DFT results

crystal, case, method, remark, segregation energy from its most stable site in bulk W (negative if bound) (most stable site) [eV]
Al at the Σ3 (112) coherent twin (symmetric tilt about [1-10]) in bcc W, number of solute atoms per unit GB area = 1.36 nm⁻², RPBE, the same calculation in r2SCAN missed its lab check, -0.14